Calculated properties

r2SCAN+rVV10 predicts that Bi4O4I3Cl (Amm2) has a volume of 23.5 Å³/atom.